Calculated properties

Task: estimate the DFT (r2SCAN) result for YAgSe2 in No. 25.
Answer: volume 23.8 Å³/atom

Q: What does r2SCAN+D3(BJ) give for TeOF2 in No. 29?
A: The energy of formation is -1.77 eV/atom.

Task: estimate the DFT (r2SCAN) result for LaLuScCd3 in I4/mmm.
Answer: density 7.632 g/cm³, mean distance to the nearest neighbour 3.141 Å, lattice constant a 5.147 Å, lattice constant c 22.87 Å and mean distance from the Cd site to its first shell of neighbours 3.363 Å

Task: estimate the PBEsol+D3(BJ) result for Hg2STe in No. 115 ((001) biaxial strain, ε_∥ = +3%, ε_⊥ = 0).
Answer: energy relative to the unstrained cell 16.37 meV/atom and mean in-plane stress, positive in tension 3.022 GPa